DFT results

Within DFT (r2SCAN), melt-quenched amorphous 61Al2O3-39Y2O3 (mol%) (remark: a learned potential made the glass) is found to have a static dielectric constant of 13.3.

melt-quenched amorphous 59SiO2-32ZnO-9GeO2 (mol%) was studied in DFT (r2SCAN) (remark: a learned potential made the glass), where its static dielectric constant equals 6.39.

Within DFT (r2SCAN), melt-quenched amorphous Hf0.6Ba0.35Al0.05O1.285N0.227 (remark: a learned potential made the glass) is found to have a static dielectric constant of 16.2.

melt-quenched amorphous As29In12Se59 was studied in DFT (r2SCAN) (remark: a learned potential made the glass), where its static dielectric constant equals 15.7.

melt-quenched amorphous 79SnO2·21ZnO was studied in DFT (r2SCAN) (remark: a learned potential made the glass), where its static dielectric constant equals 13.7.

Within DFT (r2SCAN), melt-quenched amorphous 46B2O3-29.2SiO2-24.8BaO (mol%) (remark: a learned potential made the glass) is found to have a static dielectric constant of 6.12.

amorphous Ta52Ba19Ti17Ge12 oxide was studied in DFT (r2SCAN) (remark: a learned potential made the glass), where its static dielectric constant equals 16.9.

melt-quenched amorphous 79.6SnO2-7.5Ga2O3-6.5GeO2-6.5WO3 (mol%) was studied in DFT (r2SCAN) (remark: a learned potential made the glass), where its static dielectric constant equals 13.3.

melt-quenched amorphous Zr0.77Al0.23O1.191N0.463 was studied in DFT (r2SCAN) (remark: a learned potential made the glass), where its static dielectric constant equals 22.4.

melt-quenched amorphous Si22Ge20Te58 was studied in DFT (r2SCAN) (remark: a learned potential made the glass), where its static dielectric constant equals 16.1.

Within DFT (r2SCAN), melt-quenched amorphous 96.4ZrO2-3.6Al2O3 (mol%) (remark: a learned potential made the glass) is found to have a static dielectric constant of 23.4.

melt-quenched amorphous Si0.92Al0.08O0.94N0.68 was studied in DFT (r2SCAN) (remark: a learned potential made the glass), where its static dielectric constant equals 6.47.

Within DFT (r2SCAN), melt-quenched amorphous As26Ge16Se58 (remark: a learned potential made the glass) is found to have a static dielectric constant of 10.3.

Within DFT (r2SCAN), melt-quenched amorphous Ge39Si30Se31 (remark: a learned potential made the glass) is found to have a static dielectric constant of 17.2.

Within DFT (r2SCAN), melt-quenched amorphous Sb34Ge6Se60 (remark: a learned potential made the glass) is found to have a static dielectric constant of 23.0.

melt-quenched amorphous 56.2Ga2O3-28.1MgO-15.6SnO2 (mol%) was studied in DFT (r2SCAN) (remark: a learned potential made the glass), where its static dielectric constant equals 11.5.

Within DFT (r2SCAN), melt-quenched amorphous 47.6ZrO2-25.9TiO2-18.4SiO2-8.1Y2O3 (mol%) (remark: a learned potential made the glass) is found to have a static dielectric constant of 18.2.

melt-quenched amorphous 32.4GeO2-11.7Al2O3-55.9TeO2 (mol%) was studied in DFT (r2SCAN) (remark: a learned potential made the glass), where its static dielectric constant equals 12.5.

amorphous Ti90Nb10 oxide was studied in DFT (r2SCAN) (remark: a learned potential made the glass), where its static dielectric constant equals 32.8.

melt-quenched amorphous Hf0.44Sc0.31Al0.25O1.086N0.422 was studied in DFT (r2SCAN) (remark: a learned potential made the glass), where its static dielectric constant equals 19.6.

melt-quenched amorphous 30.7Y2O3-51SiO2-18.3ZrO2 (mol%) was studied in DFT (r2SCAN) (remark: a learned potential made the glass), where its static dielectric constant equals 12.8.

Within DFT (r2SCAN), melt-quenched amorphous Si0.81Al0.1Ca0.09O1.07N0.527 (remark: a learned potential made the glass) is found to have a static dielectric constant of 7.43.

Within DFT (r2SCAN), melt-quenched amorphous La0.77Zr0.23O1.497N0.079 (remark: a learned potential made the glass) is found to have a static dielectric constant of 26.0.

Within DFT (r2SCAN), amorphous Si38Ca34Al28 oxide (remark: a learned potential made the glass) is found to have a static dielectric constant of 8.48.

Within DFT (r2SCAN), melt-quenched amorphous SiO0.598N0.935 (remark: a learned potential made the glass) is found to have a static dielectric constant of 6.59.

melt-quenched amorphous 41.8Al2O3-41.1TiO2-17HfO2 (mol%) was studied in DFT (r2SCAN) (remark: a learned potential made the glass), where its static dielectric constant equals 14.5.

amorphous Si82B9Sr9 oxynitride with 59% N was studied in DFT (r2SCAN) (remark: a learned potential made the glass), where its static dielectric constant equals 7.45.

Within DFT (r2SCAN), melt-quenched amorphous Ge46Se38Te16 (remark: a learned potential made the glass) is found to have a static dielectric constant of 21.8.

melt-quenched amorphous Si0.67Zr0.17Al0.09Mg0.07O1.191N0.463 was studied in DFT (r2SCAN) (remark: a learned potential made the glass), where its static dielectric constant equals 8.16.

Within DFT (r2SCAN), melt-quenched amorphous 45.5ZrO2-19.8Nb2O5-34.7HfO2 (mol%) (remark: a learned potential made the glass) is found to have a static dielectric constant of 22.2.

Within DFT (r2SCAN), melt-quenched amorphous Si40N11H49 (1.801 g/cm3) (remark: a learned potential made the glass) is found to have a static dielectric constant of 7.09.

Within DFT (r2SCAN), melt-quenched amorphous 51.5Nb2O5-48.5TiO2 (mol%) (remark: a learned potential made the glass) is found to have a static dielectric constant of 26.1.